Computed values

We ran Meep, on r²SCAN with the gap of HSE06 on trigonal BaRu₂O₆ (#162) and found that its extinction ratio of the wire-grid polariser at a wavelength of 248 nm is 21.6 dB and its transmission of the wire grid at 248 nm is 50 %.